{"formula": "Al3Ta", "sg": "I4/mmm, tetragonal", "case": "Strukturbericht D0_22", "xc": "RPBE + defect scattering theory", "remark": "not checked against measurements; only the initial slope, as a whole at.% may add far less; may not be converged with the cell's size; spin-orbit coupling would change it", "Δρ0 per at.% excess Ta, Ta_Al(2b) antisite-compensated, dilute limit [micro-ohm cm]": 85.0}
{"formula": "Ta2Si", "sg": "I4/mcm, tetragonal", "xc": "PBEsol + defect scattering theory", "remark": "not checked against measurements; this defect holds the excess only below a site fraction of about 2e-07 at 400 °C; spin-orbit coupling would change it", "off-stoichiometry residual resistivity coefficient per at.% Ta excess, for Ta-rich material with V_Si vacancies at low defect concentration [micro-ohm cm]": 43.2}